- Zn9Sc2Ca [C2/m], Al on the Zn site (AlZn) (site 2 of 3), substitution level 1/27: HSE06 density of states within about 0.4 eV of the Fermi level 0.420 states/eV per atom
- IrWO5 [Amm2], neutral O vacancy (next to 1 Ir and 1 W), 28-atom cell: MS0 density of states within about 0.4 eV of the Fermi level 0.299 states/eV per atom
- TaRuCu3Pt [R3m]: HSE06 density of states within about 0.4 eV of the Fermi level 0.625 states/eV per atom
- AgSr4 [Pm-3m], neutral H interstitial defect (H_i), cell size N_atoms = 35: optB88-vdW density of states within about 0.4 eV of the Fermi level 0.901 states/eV per atom
- Al5Co4V [P4/mmm]: r2SCAN density of states within about 0.4 eV of the Fermi level 0.456 states/eV per atom
- FeSi2 [P4/mmm]: TM density of states within about 0.4 eV of the Fermi level 0.391 states/eV per atom
- Ni2In3 [P-3m1], Nb substituting for Ni, 1 in 12: AM05 density of states within about 0.4 eV of the Fermi level 0.450 states/eV per atom
- Ta3Mo [I4/mmm], neutral Ta vacancy (site 2 of 3), 32-atom cell: HSE06 density of states within about 0.4 eV of the Fermi level 0.889 states/eV per atom